Computed values

We ran PET-OMat-S (machine-learned potential) on AlIn3N4 [#215] and found that its bulk modulus is 135 GPa.